Calculated properties

At the r2SCAN+rVV10 level, Ta in place of Zr at the 180° domain wall on (010) in polar orthorhombic (Pca21) ZrO2 (with the tetragonal pattern reversed and the polar layers in register, which is locally Pbca, charge +1, defect at (0, 0, 0) of the non-polar parent's cell, one defect per 54 Å² of wall) shows a shortest bond of Ta (at its best place at the wall) of 1.92 Å, a Bader charge of Ta (at its best place at the wall) of 3.04 e, a shortest bond of Ta (in its preferred domain) of 1.91 Å and a Bader charge of Ta (in its preferred domain) of 3.04 e.
According to r2SCAN+rVV10, Ta in place of Al at the 180° domain wall on (10-10) in wurtzite AlN (the zigzag inversion boundary IDB*, charge +2, one defect per 93 Å² of wall) has a shortest bond of Ta (at its best place at the wall) of 1.92 Å, a Bader charge of Ta (at its best place at the wall) of 2.55 e, a shortest bond of Ta (in its preferred domain) of 1.93 Å and a Bader charge of Ta (in its preferred domain) of 2.54 e.